First-principles data

Crystal; Symmetry; Theory; Remark; top zone-centre optical mode [1/cm]
K2AuAs; Cmcm, orthorhombic; r2SCAN; without LO-TO splitting; 211